According to GGA-PBEsol, Be at the Ni position in L12 MnNi3 in Pm-3m (1 of 24 replaced) has a unit-cell edge length a of 3.497 Å, an average nearest-neighbor distance at the 12-coordinate dopant site of 2.451 Å and a volumetric strain based on volume per atom of -0.649 %.

According to r²SCAN, Au at the Mg position in Ag2 Ge1 Mg1 O4 in I-4 (1 of 4 replaced) has a unit-cell edge length a of 5.031 Å, a length of lattice vector c of 8.814 Å, an average nearest-neighbor distance at the 4-coordinate dopant site of 2.300 Å and a volumetric strain based on volume per atom of 1.443 %.

According to r²SCAN, Ni at the Co position in Co1 W1 in P63/mmc (1 of 18 replaced) has a unit-cell edge length a of 4.795 Å, a length of lattice vector c of 7.754 Å, an average nearest-neighbor distance at the 12-coordinate dopant site of 2.601 Å and a volumetric strain based on volume per atom of 0.068 %.

At the r²SCAN level, C at the N position (site 3 of 4) in ordered Zr0.375Ti0.625N in R-3m (4.17% C doping) shows a unit-cell edge length a of 3.098 Å, a length of lattice vector c of 60.58 Å, an average nearest-neighbor distance at the 6-coordinate dopant site of 2.115 Å and a volumetric strain based on volume per atom of 0.337 %.

According to r²SCAN, Li at the Bi position in monoclinic Ba2BiTaO6 (1 of 4 replaced) has a unit-cell edge length a of 10.36 Å, a b-axis lattice constant of 5.940 Å, a length of lattice vector c of 5.991 Å, an average nearest-neighbor distance at the 6-coordinate dopant site of 2.327 Å and a volumetric strain based on volume per atom of -3.571 %.

At the GGA-PBEsol level, V substituting for Mo in D019 MoCo3 in P63/mmc (1 in 6) shows a unit-cell edge length a of 5.019 Å, a length of lattice vector c of 4.018 Å, an average nearest-neighbor distance at the 12-coordinate dopant site of 2.491 Å and a volumetric strain based on volume per atom of -0.921 %.

At the r²SCAN level, Al1 Cd4 S12 Zn7 in P3m1 (middle one of the dopant pairs) shows a unit-cell edge length a of 7.844 Å, a length of lattice vector c of 19.61 Å and a minimum Al–Al separation of 5.508 Å.

According to GGA-PBEsol, Ag substituting for Cd (site 3 of 4) in Cd4Zn2S3Te3 in P1 (1 in 8) has a unit-cell edge length a of 4.152 Å, a b-axis lattice constant of 7.460 Å, a length of lattice vector c of 11.20 Å, an average nearest-neighbor distance at the 4-coordinate dopant site of 2.554 Å and a volumetric strain based on volume per atom of -1.380 %.

At the r²SCAN level, ordered Hf0.75Ti0.25N in C2/m shows a unit-cell edge length a of 9.999 Å, a b-axis lattice constant of 4.472 Å and a length of lattice vector c of 8.931 Å.

At the GGA-PBEsol level, Pd2 Sc1 Y1 in Immm shows a unit-cell edge length a of 4.768 Å, a b-axis lattice constant of 4.774 Å, a length of lattice vector c of 6.727 Å, a volumetric mass density of 7.520 g/cc, a ⟨dNN⟩ of 2.917 Å and an average nearest-neighbor distance around Y (CN = 8) of 2.919 Å.

According to r²SCAN, Ga1 Si2 Y2 in P4/mbm has a unit-cell edge length a of 6.963 Å and a length of lattice vector c of 4.239 Å.

According to r²SCAN, Ti at the Mg position in wurtzite magnesium telluride in P63mc (1 of 24 replaced) has a unit-cell edge length a of 4.580 Å, a length of lattice vector c of 7.457 Å, an average nearest-neighbor distance at the 4-coordinate dopant site of 2.815 Å and a volumetric strain based on volume per atom of 0.144 %.

According to r²SCAN, CaHf2Ir2 in Fmmm has a unit-cell edge length a of 6.271 Å, a b-axis lattice constant of 6.274 Å, a length of lattice vector c of 11.12 Å, a volumetric mass density of 11.86 g/cc, a ⟨dNN⟩ of 2.785 Å and an average nearest-neighbor distance around Hf (CN = 4) of 2.667 Å.

At the r²SCAN level, Au1 Cs1 P1 Rb1 in P21/m shows a unit-cell edge length a of 6.383 Å, a b-axis lattice constant of 6.574 Å and a length of lattice vector c of 6.736 Å.

According to r²SCAN, Ru at the Fe position (next to 4 Fe and 8 Ni) in Fe5 Ni4 in I4/mmm (1 of 15 replaced) has a unit-cell edge length a of 7.522 Å, a length of lattice vector c of 3.645 Å, an average nearest-neighbor distance at the 12-coordinate dopant site of 2.537 Å and a volumetric strain based on volume per atom of 1.240 %.

At the r²SCAN level, Cu1 Ta1 Ti1 in P4/nmm shows a unit-cell edge length a of 3.203 Å and a length of lattice vector c of 9.048 Å.